{"formula": "Co6Ir6MoTa2W", "sg": "Imm2", "xc": "vdW-DF-cx", "remark": "doubtful: it includes the strain energy of another functional's geometry", "mixing enthalpy with respect to Amm2 TaWIr3Co3 and Amm2 TaMoIr3Co3 [meV per atom]": -1.930}